DFT results

Task: estimate the RPBE result for migration of beryllium in the plane of the coincidence interface between Rh(111) and the Ti-terminated (111) face of TiN (16:13 coincidence cell, rotation angle 13.9°, TiN strained by -0.4% and -0.4%) (remark: the same calculation in r2SCAN missed its lab check; an idealized interface; metastable, as the host can rebuild around the defect).
Answer: Be_Rh–V_Rh pair migration barrier along [-101] 1.31 eV and Be_Rh–V_Rh pair migration barrier along [1-21] 1.31 eV